First-principles data

We ran r²SCAN+rVV10 on Mo4SeS2Te5 (#8) (remark: doubtful: two programs disagree under rev-vdW-DF2) and found that its lattice constant a is 28.04 Å.